crystal; symmetry; system; theory; result
Nb2Ru6B (niobium ruthenium boride); Fm-3m; -; phonons alone in r2SCAN, at 300 K; electron MFP at 300 K from r²SCAN 8.0 nm
CuFeO3 (copper iron oxide); Pnma; -; r2SCAN+U; heat of formation -1.03 eV per atom
DyPaO4; I41/amd; temperature: 300; DFT (r2SCAN); lattice contribution to the c-axis thermal conductivity at 300 K from Boltzmann transport theory at the r2SCAN level 10.07 W m-1 K-1
YCo9Si2 (yttrium cobalt silicide); I4_1/amd; (001) surface plane; DFT (r2SCAN); surface energy σ 2.26 J/m²